We ran PBEsol on Ca2SrSe3 in P-3m1, #164 (remark: without LO-TO splitting) and found that its highest zone-center phonon is 250 cm⁻¹.
We ran PBEsol on Be2LiNaP2 in P-3m1, #164 (remark: without LO-TO splitting) and found that its highest zone-center phonon is 673 cm⁻¹.
We ran PET-OMAD-S (machine-learned potential) on Al2Ga3ScN6 in P-4m2, #115 (remark: without LO-TO splitting) and found that its highest zone-center phonon is 763 cm⁻¹.
When Sc2HgIn in Fm-3m is calculated with PBEsol (remark: without LO-TO splitting), the highest zone-center phonon is 198 cm⁻¹.
When NiCo2FeN in P4/mmm, #123 (on the lattice of FeCo2PdN) is calculated with r²SCAN (remark: without LO-TO splitting), the highest zone-center phonon is 652 cm⁻¹.
We ran r²SCAN on Sr2SbBr in R-3m, #166 (remark: without LO-TO splitting) and found that its highest zone-center phonon is 139 cm⁻¹.
We ran SevenNet-0 (machine-learned potential) on BaTiAs2 in P63/mmc (+3.6% biaxial strain in the (0001) plane, other dimensions held) (remark: without LO-TO splitting) and found that its highest zone-center phonon is 214 cm⁻¹.
We ran r²SCAN on As4Te3 in R-3m, #166 (remark: without LO-TO splitting) and found that its highest zone-center phonon is 238 cm⁻¹.
When ZnGeO3 ilmenite is calculated with r²SCAN (remark: without LO-TO splitting), the highest zone-center phonon is 708 cm⁻¹.
We ran r²SCAN on ScNaS2O8 in P-3m1, #164 (remark: without LO-TO splitting) and found that its highest zone-center phonon is 1303 cm⁻¹.
When SnZr3 in P6_3/mmc, #194 is calculated with r²SCAN (remark: without LO-TO splitting), the highest zone-center phonon is 204 cm⁻¹.
We ran r²SCAN on InRuBa2O6 in Fm-3m, #225 (+1.5% biaxial strain in the (111) plane, other dimensions held) (remark: not the ground state; without LO-TO splitting) and found that its highest zone-center phonon is 727 cm⁻¹.
When ThK2Br6 in P-31m, #162 (-2% uniaxial strain along [11-20]) is calculated with HSE06+D3(BJ) (remark: without LO-TO splitting), the highest zone-center phonon is 181 cm⁻¹.
When In2SrSe4 in I422, #97 is calculated with PET-OMat-S (machine-learned potential) (remark: without LO-TO splitting), the highest zone-center phonon is 232 cm⁻¹.
When cubic double perovskite NbAlSr2O6 (-0.5% biaxial strain in the (110) plane) is calculated with r²SCAN (remark: without LO-TO splitting), the highest zone-center phonon is 857 cm⁻¹.
When ZrOHI in R-3m, #166 (at 8 GPa) is calculated with r2SCAN+D3(BJ) (remark: without LO-TO splitting), the highest zone-center phonon is 1360 cm⁻¹.